At the HSE12 level, a 2D slab of 1T-Ta2CS2 (2 layers) shows a theoretical energy gap of 0.00 eV. At the PBEsol+DMFT level, NiAlS2 (No. 122) shows a theoretical energy gap of 1.32 eV. According to r²SCAN, FeCo2Al8 (001) (No. 71) (10.6 Å film) (remark: not the ground state) has a theoretical energy gap of 0.00 eV. At the HSE12 level, a thin (100)-oriented layer of YCo2BGe (about 7 Å thick (on the ordered crystal's own axes)) shows a theoretical energy gap of 0.00 eV. According to HSE06, ScPb2BiO6 (010) (No. 14) (5.8 Å film) has a theoretical energy gap of 2.87 eV. At the HISS level, MnCo5Ga2 (I4/mmm) shows a theoretical energy gap of 0.00 eV. According to r²SCAN, ordered BaSe0.5Te0.5 (11-20) (No. 166) (14.3 Å film) has a theoretical energy gap of 1.89 eV. At the r²SCAN level, ordered HgS0.75Te0.25 (No. 6) shows a theoretical energy gap of 0.00 eV. At the HSE06 level, ordered CdS0.2Te0.8 (010) (No. 8) (6.8 Å film) shows a theoretical energy gap of 2.29 eV. At the HSE06 level, the (010) surface of YbPd2Si (Pnma) (3.4 Å film) shows a theoretical energy gap of 0.00 eV. According to r²SCAN, the (001) surface of Y2AgSe (Cmcm) (4.1 Å film) has a theoretical energy gap of 0.00 eV. According to r²SCAN, Ga7FeN (No. 107) has a theoretical energy gap of 0.00 eV. At the r²SCAN level, Cu2InSb (No. 26) (remark: doubtful: it relaxed to a cell whose proportions differ from the given one's by over 8%) shows a theoretical energy gap of 0.00 eV. At the r²SCAN level, La2CoPtGe4 (No. 38) shows a theoretical energy gap of 0.00 eV. At the PBEsol level, RuFeP4 (110) (No. 10) (4.9 Å film) shows a theoretical energy gap of 0.00 eV. At the HISS level, Sn3Se4 (001) (No. 12) (6.2 Å film) shows a theoretical energy gap of 1.93 eV. According to rSCAN, Ca2NBr (No. 166) has a theoretical energy gap of 2.76 eV. According to HSE06, a thin (10-10)-oriented layer of MgAl2B6 (about 14 Å thick ({11-20} on the underlying hexagonal axes), with Ga for the outermost Al) has a theoretical energy gap of 0.00 eV. At the LDA level, CaZn3Al (100) (No. 107) (4.2 Å film) shows a theoretical energy gap of 0.00 eV. According to PBEsol, the (110) surface of Cs3BP2 (C2/c) (19.8 Å film) has a theoretical energy gap of 1.41 eV. At the HSE06 level, the (100) surface of TiIr2Ga (I4/mmm) (8.1 Å film) shows a theoretical energy gap of 0.00 eV. At the r²SCAN+SOC level, La4Bi2AsN2 (C2/m) shows a theoretical energy gap of 0.00 eV. At the PBEsol+DMFT level, Sr3MnN3 (0001) (No. 176) (7.8 Å film) shows a theoretical energy gap of 0.00 eV. According to HSE12s, Ni6SnTe2 (100) (No. 107) (5.6 Å film) has a theoretical energy gap of 0.00 eV. At the MS-PBEl level, ThPd2Ge2 (100) (No. 139) (6.4 Å film) shows a theoretical energy gap of 0.00 eV. At the PBEsol level, K2CdSbH (010) (No. 11) (4.8 Å film) shows a theoretical energy gap of 1.61 eV. According to HSE06, a (100) film of EuZnSbF (about 8 Å thick, with Bi for the outermost Sb) (remark: doubtful) has a theoretical energy gap of 0.62 eV. At the MS-B86bl level, Sn4SeS4 (No. 87) shows a theoretical energy gap of 0.00 eV. According to PBEsol, NdIrInAlGa3 (Fmmm) (remark: not the ground state) has a theoretical energy gap of 0.00 eV. At the HISS level, FePt2Ni8 (100) (No. 12) (6.2 Å film) shows a theoretical energy gap of 0.00 eV. According to HSE06, HgPb2Br4 (No. 12) has a theoretical energy gap of 2.08 eV. At the HSE06 level, LiMnIrO6 (11-20) (No. 149) (10.0 Å film) shows a theoretical energy gap of 1.42 eV.